crystal & space group & method & result \\
\hline
Mn2FeSi & F-43m & r2SCAN meta-GGA & magnetization M 0.50 μ_B/atom \\
ψ-Au3In2 (0001) surface & - & r²SCAN+rVV10 & γ_surf 0.88 J m-2 \\